{"compound": "O8 Ti3 Zr1", "space_group": "#111", "method": "DFT-r2SCAN", "formation energy per atom [eV atom⁻¹]": -3.37}
{"compound": "Mg1 Se2 Zn1(112̄0) slab", "space_group": "#156", "system": "8.3 Å thick film", "method": "PBE+D3(BJ)", "VBM depth below vacuum [eV]": 6.07}
{"compound": "RbSrCl3", "space_group": "P4/mbm", "method": "DFT-PBE", "formation energy per atom [eV atom⁻¹]": -2.30}
{"compound": "antifluorite K₂PtCl₆", "space_group": "#225", "experiment": "formation enthalpy -1238.5 kJ/mol (single crystal, 298 K)", "method": "DFT (LDA)", "formation energy per atom [eV atom⁻¹]": -1.58}
{"compound": "Ge1 Mg4 O8 Si1", "space_group": "#156", "system": "neutral Si-on-Mg antisite (site 2 of 2), 28-site supercell, all Δμ = 0 relative to the elemental phases", "method": "DFT-PBE", "remark": "doubtful: it includes the strain energy of another functional's geometry", "ΔEf [eV]": 5.41}
{"compound": "C2 Si1 Ta1", "space_group": "#186", "method": "r²SCAN+rVV10", "near-Fermi-level density of states (DOS, window half-width ≈ 0.4 eV) [states/eV per atom]": 0.321}
{"compound": "Hf1 S5 Se1 Sn2", "system": "2D sheet", "method": "DFT-HSE06", "VBM depth below vacuum [eV]": 6.71}
{"compound": "zinc-blende InSb", "space_group": "#216", "system": "In-site Cd, 1/16 substitution", "method": "DFT-PBE", "ΔE_sub [eV]": 0.36}
{"compound": "Hf1 O4 Zr1", "system": "slab model of the (001) surface, ~8 Å thick ({101} of the parent tetragonal lattice)", "method": "HSE06@PBE", "VBM depth below vacuum [eV]": 7.55}
{"compound": "Bi1 Na2 O12 Sb1 Sr6", "space_group": "#148", "method": "DFT-PBE", "Γ-point frequency of the computational cell's topmost phonon branch [cm-1]": 592.6, "ΔH_mix relative to NaSr₃BiO₆ (R3̄c) and NaSr₃SbO₆ (R3̄c) [meV per atom]": 1.375}
{"compound": "Mo2 S1 Se3", "space_group": "#156", "system": "Se-site I (site 1 of 3), 1/12 substitution", "method": "MACE-MPA-0+D3(BJ) (machine-learned potential)", "ΔE_sub [eV]": 0.81}
{"compound": "Ge1 Pd2 Si1", "space_group": "#11", "method": "DFT-PBEsol", "formation energy per atom [eV atom⁻¹]": -0.57}
{"compound": "Mo1 O6 W1", "space_group": "#38", "method": "PET-OMAD-S (machine-learned potential)", "bulk modulus K [GPa]": 136}
{"compound": "antifluorite Li₂O(110) slab", "system": "8.2 Å thick film", "method": "rigid-ion Morse (force field)", "surface formation energy [J/m^2]": 0.93}
{"compound": "C3 Pb3 Si2", "system": "Pb-site As (next to 1 C) in a sheet, x_As = 8.33%", "method": "DFT-PBE", "near-Fermi-level density of states (DOS, window half-width ≈ 0.4 eV) [states/eV per atom]": 0.209}
{"compound": "In4 S4 Se1 Te1", "space_group": "#1", "method": "PET-OMat-S (machine-learned potential)", "formation energy per atom [eV atom⁻¹]": -0.43}